Calculated properties

NaTl$_2$AgMo$_9$Se$_{11}$ (#2) by Boltzmann equation in r²SCAN -> off-diagonal share of κ$_{lat}$ at 300 K with the r2SCAN meta-GGA 58 %, anisotropy factor κ$_{lat}$(max)/κ$_{lat}$(min) at T = 300 K from the BTE with the r2SCAN meta-GGA 1.29, smallest eigenvalue of the κ$_L$ tensor at 300 K (r2SCAN-BTE) 0.28 W/mK, mean phonon Γ/ω (r2SCAN, 300 K) 4.1 %, r2SCAN BTE lattice thermal conductivity at 300 K, averaged over x, y and z 0.32 W/mK
La$_3$TaV$_2$O$_9$ (#14) by r²SCAN+U -> bulk modulus B 153 GPa